First-principles data

BaSrLaTaO6 (#8), -1.5% uniaxial strain along [001] by DFT-PBEsol → electron effective mass 0.84 m₀